First-principles data

clean monoclinic HfO2(-111) slab, F atom (in F3S; bonded to S, and to Hf of the surface; F-S 1.86 Å, F-surface Hf 2.26 Å) of reacted SF4 (split into F3S (on Hf and O) and F (on Hf)), 0.76 nm⁻² coverage by HSE06 ΔSCF on r²SCAN+rVV10 geometries (remark: its lab check passed, but had no case like this; other products may be lower) => core-level F 1s binding energy (from the vacuum level of the adsorbate-free surface, calibrated to one measured line) 690.61 eV